First-principles data

DD-PBE0 on HSE06 geometries predicts that the point defect Pd_Al in wurtzite aluminium nitride (space group P6₃mc) (charge -1, spin 1, about Cs symmetry, nucleus: Al with 4 N at 1.89 to 1.91 Å, 4.94 Å from the atom with the most spin) (remark: the isotropic part lacks core polarization) has an a_iso(²⁷Al) of 5.28 MHz and a ²⁷Al anisotropic hyperfine constant b (A∥ = a + 2b) of 0.68 MHz.

PBEsol on HSE06 geometries gives the Mg_Al–C_Al center in corundum (aluminum(III) oxide) (charge -1, spin 1/2, about C1 symmetry, nucleus: Al with 6 O at 1.76 to 2.08 Å, 2.9 Å from the atom with the most spin) (remark: the isotropic part lacks core polarization) an a_iso(²⁷Al) of 18.8 MHz and a ²⁷Al anisotropic hyperfine constant b (A∥ = a + 2b) of 1.73 MHz.